zinc-blende gallium monoarsenide (No. 216), Be incorporated on the Ga sublattice neighboring an As antisite on the Ga site, energetically preferred configuration in each charge state by DD-r2SCAN => charge-state transition level (0/-) referenced to the VBM 1.05 eV, rate of change with pressure of ET − EV for the (0/-1) level 22 meV/GPa, d(EC − ET)/dp, 0/-1 level 92 meV/GPa
theta-aluminum(III) oxide, H interstitial neighboring Ga incorporated on the Al sublattice, charge 0, spin 1/2, on the Al site with 4 O at a mean 1.77 Å, about C1 symmetry, nucleus: Al with 6 O at 1.82 to 2.02 Å, 4.32 Å from the atom with the most spin by r2SCAN on HSE06 geometries (remark: this charge is never the stable one; the isotropic part lacks core polarization) => ²⁷Al isotropic hyperfine coupling constant 19.3 MHz, axial part b of the aluminum-27 hyperfine interaction (A∥ = A_iso + 2b) 1.48 MHz
trifluoroacetylacetone (enol) adsorbed on bare monoclinic HfO2(-111), coverage 0.76 per nm², reacted: split into C5H4O2F3 (on Hf) and H (on O), 1 O-H bond opened by rev-vdW-DF2//r2SCAN+rVV10 (remark: not checked against measurements; other products may be lower) => reaction energy for chemisorption from the gas, with reaction at the surface (negative = exothermic) -2.54 eV
gas-phase dissociative electron attachment e⁻ + Hf(OMe)4(OMe2) → Hf(OMe)3(OMe2) + OCH3⁻ by r2SCAN-D4//ωB97X-D3(BJ) (remark: not checked against measurements) => minimum energy thermochemically required for the reaction at 0 K 3.51 eV
a-InZnO (In:Zn = 1:2), O atom (neighbours In at 2.09 Å (which has 5 O), In at 2.13 Å (6 O), In at 2.27 Å (6 O), Zn at 2.30 Å (5 O)), quenched sample no. 2, free of defects, convolved with a 1 eV broadening function, energies calibrated on the observed peak of ZnO by r2SCAN with a full core hole (remark: not checked against measurements; a learned potential made the glass) => cross section at the 1st of 3 maxima in the O K-edge NEXAFS spectrum 1.16 Mb, O K-edge XANES peak height (absolute cross section, 2nd of 3 peaks) 0.67 Mb, peak absorption cross section σ_peak at the oxygen K edge (3rd peak out of 3) 0.61 Mb
coherently strained Al0.25Ga0.75N on GaN(0001), Ga atom (bonded to 1 H at 1.83 Å and 4 N at 1.97 to 2.02 Å; bonded to the added H; 3.5 Å into the GaN from the interface at the Ga face (0001) of GaN) at interstitial H (charge -1; 2.9 Å into the GaN from the interface at the Ga face (0001) of GaN) in a stack by PBEsol ΔSCF on HSE06 geometries (remark: atoms' shifts narrowly missed their lab check; one small model of the interface; the alloy is an ordered stand-in) => Ga 2p binding energy shift referenced to the average in the interior of defect-free GaN -0.65 eV, initial-state Ga 2p CLS vs. the mean line of the defect-free GaN interior -0.63 eV, screening contribution to the Ga 2p core-level shift, referenced to the average inside the GaN without the defect -0.02 eV
hexagonal lanthanum sesquioxide, N incorporated on the O sublattice neighboring Al incorporated on the La sublattice, charge 0, spin 1/2, on the O site with 6 La at a mean 2.73 Å, about Cs symmetry, nucleus: La with 6 O at 2.36 to 2.85 Å and 1 N at 2.75 Å, 2.75 Å from the atom with the most spin, mean of 2 alike by PBEsol on HSE06 geometries (remark: this charge is never the stable one; the isotropic part lacks core polarization) => A_iso(¹³⁹La) -13.6 MHz, lanthanum-139 axial hyperfine parameter b (with A∥ = a + 2b) -1.33 MHz
wurtzite GaN (P63mc), Al on Ga's site next to F on N's site, charge 0, atom: Al with 1 F at 1.75 Å and 3 N at 1.85 to 1.86 Å, part of the defect by HSE06 ΔSCF on r2SCAN geometries (remark: such values missed their lab check, which had only other elements) => Al 2p BE shift referenced to the aluminum-on-gallium defect with charge 0 0.59 eV
Ta(110) with a terrace F coverage of 7.3 nm⁻², etch step *TaF3 + *F → TaF4(g) (the Ta is an adatom, and takes F from the terrace), 1.23 nm² supercell by rev-vdW-DF2//r2SCAN+rVV10 (remark: not checked against measurements; its electronic state is in doubt) => reaction energy excluding product desorption -0.12 eV, ΔEr to the lowest-energy adsorbed product found -0.86 eV
a-Zr2Al2O7, one H2 molecule by rev-vdW-DF2 on r2SCAN+rVV10 geometries (remark: not checked against measurements; a learned potential made the glass; for the intact gas, which may also react with the glass) => incorporation energy at the lowest-energy site (relative to the isolated gas species, negative if bound, median of 5 supercells) 0.21 eV
clean AlN(11-20), reaction PH3(g) → PH2* + H* (dissociative adsorption; PH2 goes to the Al atom and H to the N atom) at two bonded surface atoms (bare Al and bare N), 1.07 nm² cell by rev-vdW-DF2//r2SCAN+rVV10 (remark: r2SCAN+rVV10 missed its lab check on barriers) => forward barrier from the adsorbed state 1.16 eV, relative energy of the TS (separated reactants = 0) 0.19 eV, energy barrier in the reverse direction 1.43 eV
zirconium(IV) silicate (ZrSiO4) (No. 141), La incorporated on the Zr sublattice, charge 0, spin 1/2, about C1 symmetry, nucleus: O with 1 Si at 1.66 Å and 2 Zr at 2.21 to 2.30 Å, 2.27 Å from the atom with the most spin by DD-PBE0 on HSE06 geometries (remark: the defect's images may have set the spin's place) => a_iso(¹⁷O) -52.9 MHz, ¹⁷O anisotropic HFCC A_aniso (A∥ = A_iso + 2A_aniso) -56.4 MHz, site spin magnetisation (Voronoi-cell integration) 0.338 electrons
gas-phase oxidative addition Ru(Me-amd)2(CO) + CH3OH → RuH(Me-amd)2(CH3O)(CO), Me-amd: N,N'-dimethylacetamidinate by transition-state theory with Eckart tunneling on PBE0-D3(BJ)//ωB97X-D3(BJ) (remark: the same calculation in ωB97M-V missed its lab check on rates; part of the path wasn't followed, so the barrier may be higher; may be far slower at low pressure) => log10 of the high-pressure-limit rate constant (cm³ molecule⁻¹ s⁻¹) at 100 °C -26.3, log10 of the high-pressure-limit rate constant (cm³ molecule⁻¹ s⁻¹) at 200 °C -24.0, log10 of the high-pressure-limit rate constant (cm³ molecule⁻¹ s⁻¹) at 300 °C -22.4, log10 of the high-pressure-limit rate constant (cm³ molecule⁻¹ s⁻¹) at 400 °C -21.2
cation-codoped polar orthorhombic Hf0.5Zr0.5O2 containing Al (6.25% of cation sites) and Ta (6.25% of cation sites), ε = -2% (biaxial), (001) film, Hf14Zr14Al2Ta2O64 SQS supercell, uniform P reversal along the tetragonal-mediated path by HSE06 on r2SCAN+rVV10 geometries (remark: the tetragonal structure is distorted) => calculated electronic band gap (at the transition state) 5.3 eV
MoSi2 thermal ALD using Mo(CO)6 first, SiH4 second and H2 third, on the Mo/Si-terminated tetragonal MoSi2(110) substrate, doses: 10 Pa for 2 s then 100 Pa for 10 s then 100 Pa for 10 s, with 5 s purges by a mean-field microkinetic model on rev-vdW-DF2 (worse than guessing on published processes) (remark: this model missed its lab check; growth from the precursor alone may be false; the model has no sink for the precursor's carbon, so any that stays limits growth; unlimited, CVD-like growth from an endless supply of gas, with solid C favoured; the amount may depend on the film's assumed reach; the precursor alone deposits more if its residues can form a compound) => net Mo GPC at 400 °C 71 atoms/nm², net Si GPC at 400 °C 140 atoms/nm²
pre-reaction complex for the gas-phase abstraction reaction Al(CH3)2Cl + Br → Al(CH2)(CH3)Cl + HBr, doublet spin state by ωB97M-V//ωB97X-D3(BJ) (remark: not checked against measurements) => relative enthalpy ΔH at 298 K (isolated reactants taken as zero) -107.8 kJ mol⁻¹
reaction Co(Me-amd)2* → Co(CH3NC(CH3)NCH2)(Me-amd)* + H* on Co/Si-terminated CoSi(100) precovered with 14.1 Si per nm², 1.56 nm² cell, Me-amd: N,N'-dimethylacetamidinate by harmonic transition-state theory on optB88-vdW//rev-vdW-DF2 (remark: the same calculation in rev-vdW-DF2 missed its lab check on clean surfaces' barriers; the surface itself rearranges; may be too fast, as any rise to the separated fragments isn't counted) => log₁₀ of the forward rate constant kf (s⁻¹) at 200 °C -0.3, log₁₀ of the forward rate constant kf (s⁻¹) at 300 °C 2.0, log₁₀ of the forward rate constant kf (s⁻¹) at 400 °C 3.6, log10 of the reactive sticking probability at 300 °C 0.0
a-InGaZnO (In:Ga:Zn = 1:4:1), Ga atom (bonded to 5 O; 3.22 Å from the defect) at interstitial H (charge -1; as H on metal; nearest metals Ga at 1.8 Å, In at 1.9 Å, Ga at 2.2 Å, Ga at 3.2 Å and Ga at 3.3 Å) by r²SCAN (remark: not checked against measurements; a learned potential made the glass; usually not the lowest form at this charge; includes a lasting rearrangement of the glass; without the cell's charged background, about 0.2 eV higher per unit of positive charge; with the core hole its sign may differ) => Ga 1s binding energy shift in the initial-state approximation, relative to the Ga mean in the pristine film -0.18 eV, initial-state ΔBE(Ga 1s) vs. the same atom without the defect 0.04 eV
4H-carborundum, F incorporated on the C sublattice neighboring As incorporated on the Si sublattice, 4H polytype, charge +1, spin 1/2, on the hexagonal site of Si and the quasi-cubic site of C, about C1 symmetry, nucleus: Si with 3 C at 1.86 to 1.88 Å, with the most spin by HSE (remark: the isotropic part lacks core polarization) => Fermi-contact hyperfine coupling a for silicon-29 -408 MHz, axial component b of the ²⁹Si hyperfine tensor (A∥ = a + 2b) -60.5 MHz
the product complex of the gas-phase ligand exchange Pt(MeCp)(CH3)3 + SiCl4 → Pt(MeCp)(CH3)2Cl + SiCl3CH3, singlet by ωB97X-D3(BJ) => silicon–carbon distance for the bond that the reaction forms 1.83 Å, Mayer bond order of the Si–C bond formed in the reaction 1.20
amorphous Ga-Zn oxide (Ga:Zn = 5:1), metal with a share of the trapped electrons at interstitial H (charge -1; with two electrons trapped on metals) by LAK ΔSCF on r2SCAN geometries (remark: not checked against measurements; a learned potential made the glass; some sites may ionize in a larger cell; most sites include a lasting rearrangement of the glass) => intersite spread in the chemical shift of the Zn 2p photoelectron binding energy (1σ, restricted to the 9 sites where that atom is Zn) 0.44 eV
single NO molecule on a suspended graphene membrane with a nanopore left by one missing six-membered ring and 6 oxygen atoms replacing the rim carbons, transition-state structure for through-plane transport by r2SCAN+rVV10 (remark: within the noise) => imaginary frequency νi of the reaction-coordinate mode (fixed membrane) 20 1/cm
a free-standing (100) film of 8 cation layers cut from tetragonal (P42/nmc) Hf0.5Zr0.5O2, indexed on a 3.6 × 3.6 × 5.2 Å cell, Hf and Zr in alternate planes, with 3 HF taken up on each face per 37 Å² cell by LDA on r2SCAN+rVV10 geometries (remark: not checked against measurements) => bulk energy difference ΔE, parent phase minus monoclinic (P21/c) phase 84.5 meV per cation
heavily C-doped InAlP2 (P-4m2) with 6.25% substitution on the Al sublattice (6.8×10²⁰ cm⁻³), ordered alloy, periodic array of neutral dopants, at the undoped r2SCAN lattice, site symmetry m by r²SCAN (remark: not checked against measurements; another form is close in energy, and other methods may prefer it) => mean Δa/a0 (free cell) -0.395 %, eigenstrain along the c axis -0.375 %, relative linear expansion perpendicular to c expected on cell optimization -0.405 %, fractional lattice constant change divided by dopant number density -5.81 Å3, calculated lattice-strain contribution to the doping-induced band gap change -0.022 eV
h-boron nitride (No. 194), Si incorporated on the B sublattice neighboring O incorporated on the N sublattice, at the measured lattice, charge +1, spin 1/2, about Cs symmetry, nucleus: N with 3 B at 1.45 to 1.46 Å, 2.91 Å from the atom with the most spin by DD-PBE0 on HSE06 geometries => isotropic part of the nitrogen-14 hyperfine tensor 17.1 MHz, axial part b of the ¹⁴N hyperfine interaction (A∥ = a_iso + 2b) 5.17 MHz, ¹⁴N quadrupole coupling constant e²qQ/h 0.09 MHz, site spin magnetisation (Voronoi-cell integration) 0.103 electrons
single Ca atom on unsupported 1H-phase WS2 monolayer with one substitutional O at an upper-face S site by rev-vdW-DF2 on r2SCAN+rVV10 geometries (remark: the same calculation in r2SCAN+rVV10 missed its lab check) => Eb at the lowest-energy site, relative to the free atom (positive = bound) 1.62 eV, energy at the penetration transition state, referenced to the free atom 5.52 eV, relative energy of the deepest site (zero: adatom on pristine sheet) -0.76 eV, ETS for penetration vs. adatom on the pristine sheet 6.38 eV
moly disulfide (MoS2), S PKA, 2H form, struck atom bound to 3 molybdenum atoms, supercell of 150 atoms at 0 K on the r2SCAN+rVV10 lattice, initial momentum approx. 3° off [10-10] and 65° off the direction toward a bonded neighbour, its line passing 1.4 Å from the Mo site 3.7 Å further on by r2SCAN molecular dynamics => max. KE of any other atom (E_PKA = 6.91 eV) 1.2 eV, max. KE of any other atom (E_PKA = 9.95 eV) 1.1 eV, max. KE of any other atom (E_PKA = 11.9 eV) 2.1 eV, max. KE of any other atom (E_PKA = 14.3 eV) 1.4 eV, max. KE of any other atom (E_PKA = 15.7 eV) 1.6 eV, max. KE of any other atom (E_PKA = 17.2 eV) 2.1 eV
gaseous NH3, name: ammonia by binary-encounter-Bethe (BEB) theory on Hartree-Fock orbitals with an ωB97M-V threshold (remark: this method missed its lab check) => maximum total ionisation cross section by electron impact 3.08 Å²
SiO2/Si(001) stack, Si atom (bonded to 1 O at 1.69 Å and 3 Si at 2.35 to 2.36 Å; 1.7 Å from the defect's centre; 0.7 Å into the Si from the interface) at a regular Si-Si bond with added F (charge -1; 0.3 Å into the amorphous SiO2 from the interface) in a stack by HSE06 ΔSCF (remark: atoms' shifts narrowly missed their lab check; one small model of the interface; the passivant doesn't stay bonded at the defect; the frozen core made Si's shifts 12% too large in test molecules) => ΔEB(Si 2p) relative to the same atom in the defect-free system -0.43 eV
beta-trisilicon tetranitride, Ti incorporated on the Si sublattice neighboring C incorporated on the Si sublattice, total spin moment of 0 μB in the 0 charge state and 1 μB in the -1 charge state, with a metastable structure in the 0 charge state by HISS (remark: such values missed their lab check) => Franck–Condon energy EFC in final charge state 0, from the ground-state geometry of initial charge state -1 0.77 eV, electron–phonon coupling strength (Huang–Rhys factor) in charge state 0, from the geometry of charge state -1 9.3, effective phonon energy ħΩ in charge state 0, along the 0/-1 configuration coordinate 73 meV, Franck–Condon energy EFC in final charge state -1, from the ground-state geometry of initial charge state 0 0.79 eV, electron–phonon coupling strength (Huang–Rhys factor) in charge state -1, from the geometry of charge state 0 9.7, effective phonon energy ħΩ in charge state -1, along the 0/-1 configuration coordinate 72 meV
amorphous In-Zn oxide (In:Zn = 1:5), O atom (bonded to 4 Zn; 3.46 Å from the defect) at an O vacancy holding one H (charge -1; as H on metal; the missing O was bonded to 2 In and 1 Zn; nearest metals In at 1.7 Å, Zn at 1.8 Å, In at 2.6 Å, Zn at 2.8 Å and In at 3.0 Å) by HSE06 on r2SCAN geometries (remark: such values missed their lab check; a learned potential made the glass; it may ionize in a larger cell; metals trap two of the electrons, and in HSE06 such forms are almost never as stable as charge +1) => ¹⁷O quadrupolar coupling constant C_Q -2.82 MHz
zinc-blende InAs (F-43m), Ni on In's site, neutral, 3 unpaired electrons by GGA-PBEsol (remark: from a small supercell, whose images affect the defect strongly; the host's gap nearly or wholly closes in this functional; sensitive to a small gap between the defect's levels) => Ni–As stretching force constant for the nearest As atom 4.9 eV/Å², bond-stretching force constant between nickel and each of its 2nd to 4th closest arsenic atoms 4.5 eV/Å²